Simulation summary

r²SCAN + SOC run on monoclinic CaCuScSe₃ [#11], CB electrons (remark: The undoped crystal's own electrons and holes change the coefficient by 10 μV/K or more up to 10¹⁸ per cm³ at 600 K and up to 10¹⁹ at 900 K, and the second set's often at heavier doping and lower temperature too. Those values hang on the gap, and on giving electrons and holes the same relaxation time. r2SCAN usually makes a gap too narrow. HSE06 gives these bands a gap of 1.21 eV) finished: Seebeck coefficient at 900 K and a carrier concentration of 1e+18 cm⁻³ = -138 μV/K, Seebeck coefficient at 900 K and a carrier concentration of 1e+19 cm⁻³ = -298 μV/K, Seebeck coefficient at 900 K and a carrier concentration of 1e+20 cm⁻³ = -206 μV/K, Seebeck coefficient at 900 K and a carrier concentration of 1e+21 cm⁻³ = -60 μV/K
HSE06 + SOC run on cubic CaAuBi [#216], hole carriers finished: Seebeck coefficient at 900 K and a carrier concentration of 1e+18 cm⁻³ = -77 μV/K, Seebeck coefficient at 900 K and a carrier concentration of 1e+19 cm⁻³ = -76 μV/K, Seebeck coefficient at 900 K and a carrier concentration of 1e+20 cm⁻³ = -69 μV/K, Seebeck coefficient at 900 K and a carrier concentration of 1e+21 cm⁻³ = 33 μV/K
r²SCAN+rVV10 run on BaSr2Sb2 [P-3m1], at 600 K finished: 50% thermal conductivity accumulation frequency = 35 cm-1, 90% thermal conductivity accumulation frequency = 75 cm-1
HSE06 + SOC run on CuPtPS2 [Cmc21] finished: intrinsic S at 600 K = 67 μV/K, intrinsic S at 900 K = 51 μV/K
r²SCAN+U run on CuCoPdO4 [Imma], at 300 K finished: lattice heat conductivity = 19 W/(m·K), lattice contribution to thermal conductivity in the isotopically pure limit = 20 W/(m·K), κ_lat (grain size 100 nm) = 9.7 W/(m·K), lattice thermal diffusivity α_L = 6.5 mm²/s, heat capacity at constant volume (C_v) = 2.99 MJ/(m³ K), heat-capacity-weighted anharmonic linewidth (% of frequency) = 0.92
r2SCAN run on monoclinic silicon diphosphate finished: Fröhlich polaron constant α of conduction electrons = 1.82, conduction-band polaron binding energy = 202 meV, e⁻ polaron eff. mass = 0.74 m₀, hole Fröhlich coupling constant = 6.48, mean longitudinal optical phonon energy = 108 meV
r2SCAN run on monoclinic SrVO₂(PO₄) [#14] finished: Sr rms displacement from equilibrium along a, ⟨u_a²⟩^(1/2), at 298 K = 0.101 Å, rms vibrational amplitude of Sr in the b direction at 298 K = 0.085 Å, rms vibrational amplitude of strontium in the c direction at 298 K = 0.095 Å, V rms displacement from equilibrium along a, ⟨u_a²⟩^(1/2), at 298 K = 0.081 Å, rms vibrational amplitude of V in the b direction at 298 K = 0.070 Å, rms vibrational amplitude of vanadium in the c direction at 298 K = 0.075 Å
r2SCAN run on trigonal LiMgAlF₆ [#150] finished: maximum e_33 over all directions = 0.02 C/m2, maximum d_33 over all directions = 0.4 pC/N, maximum shear piezoelectric coefficient d = 2.3 pC/N, absolute value of the hydrostatic piezoelectric modulus d_h = 0.0 pC/N, longitudinal piezoelectric g constant maximised over direction = 8.0 mV m/N, square of the maximum thickness-mode electromechanical coupling factor = 0.0 %